{"formula": "intermetallic Mo₂Re", "sg": "Fmmm", "case": "+2% (001) biaxial strain, out-of-plane dimension fixed", "xc": "DFT (PBEsol)", "mean density of states in a window of roughly ±0.2 eV centred on EF [states/eV per atom]": 0.913, "average vF [10⁵ m/s]": 6.258, "elastic strain energy [meV/atom]": 24.45, "average in-plane stress (tensile positive) [GPa]": 12.86}